DFT results

crystal & symmetry & system & theory & remark & calculated energy gap [eV] & measured \\
\hline
Ba2AlTaO6 & P4/mmm, No. 123 & +2% biaxial strain in the (001) plane & PBEsol & doubtful & 0.8 & - \\
2H-BaMnO3 & P6_3/mmc, No. 194 & spins alternating (0001) planes & WC & - & 1.9 & - \\
YGaAl2N4 & P-42m, No. 111 & - & HSE06@PBE & - & 3.1 & - \\
CoNiSi2 & Pmc2_1, No. 26 & +3% biaxial strain in the (010) plane & PBEsol & - & 0.0 & - \\
ordered Cd0.5Zn0.5S & P3m1, No. 156 & +3% biaxial strain in the (0001) plane & GLLB-SC & - & 2.5 & - \\
KBa4Sb3O & I4/mcm, No. 140 & - & HSEsol & - & 1.6 & - \\
monoclinic Nb6C5 & - & +3% biaxial strain in the (010) plane & PBEsol & - & 0.0 & unstrained Nb6C5 (phase not stated): band gap 0 eV (a metal, no gap) \\
ordered Mg0.75Zn0.25O & Pm-3m, No. 221 & +2.4% uniaxial strain along [111], other dimensions held & GW (G₀W₀@PBE) & - & 4.3 & - \\